DFT results

Q: What does vdW-DF2 give for Sr2PdLi (space group P4/mmm)?
A: The DOS within ~0.2 eV of EF is 0.595 states/eV per atom, the avg. Fermi velocity vF is 5.173 10⁵ m/s, the Voigt–Reuss–Hill shear modulus is 12.43 GPa, the E_Hill is 31.63 GPa, the elastic tensor component C11 is 52.19 GPa and the elastic tensor component C12 is 13.72 GPa.

Q: What does DFT (r2SCAN) give for rhombohedral PdZrF6 (space group R-3) (under 3 GPa)?
A: The DOS within ~0.2 eV of EF is 1.097 states/eV per atom.

Q: What does DFT (r2SCAN) give for rhombohedral Ti3Mo2C2N3 (space group R3m) (under 5 GPa)?
A: The DOS within ~0.2 eV of EF is 0.473 states/eV per atom.

Task: estimate the SCAN result for trigonal Ta3NbW2C3 (space group P3m1).
Answer: DOS within ~0.2 eV of EF 0.344 states/eV per atom

Q: What does DFT-LDA give for orthorhombic Ti3Rh2Cu2Al (space group Pmm2) ((001) biaxial strain, ε = +2.4%)?
A: The DOS within ~0.2 eV of EF is 0.941 states/eV per atom.

In the lab, CrTe (P63/mmc) shows an ordered moment of 2.45 μB (NiAs type, for Cr) and a magnetic anisotropy constant of -0.15 MJ/m³ (hexagonal, 283 K, K1).
Q: What does DFT (PBEsol) give for NiAs-type chromium(II) telluride?
A: The DOS within ~0.2 eV of EF is 0.722 states/eV per atom, the avg. Fermi velocity vF is 3.748 10⁵ m/s, the spin polarization ratio near the Fermi energy is 42.93 %, the largest atomic spin magnetic moment is 3.226 μ_B, the magnetocrystalline anisotropy K per atom (K > 0 for an easy axis) is -0.057 meV/atom and the MAE density (easy axis if positive) is -0.439 MJ/m³.

Task: estimate the WC result for orthorhombic Co2NiCuAl4 (space group Amm2).
Answer: DOS within ~0.2 eV of EF 0.496 states/eV per atom

Task: estimate the TPSS result for orthorhombic PtPdSi (space group Amm2).
Answer: DOS within ~0.2 eV of EF 0.213 states/eV per atom

Q: What does AM05 give for orthorhombic Y2Cu2Ge (space group Cmmm)?
A: The DOS within ~0.2 eV of EF is 0.681 states/eV per atom.

Q: What does MGGAC give for orthorhombic MgScPt4Ga2 (space group Amm2)?
A: The DOS within ~0.2 eV of EF is 0.323 states/eV per atom.

Task: estimate the vdW-DF-C09 result for orthorhombic CaLa2CoBi (space group Imma) ((001) biaxial strain, ε = +1%).
Answer: DOS within ~0.2 eV of EF 0.694 states/eV per atom

Task: estimate the DFT (r2SCAN) result for A15 Cr3Rh (space group Pm-3n) ((001) biaxial strain, ε = +0.5%).
Answer: DOS within ~0.2 eV of EF 1.500 states/eV per atom, elastic strain energy 1.034 meV/atom and average in-plane stress (σxx + σyy)/2 (tensile > 0) 2.605 GPa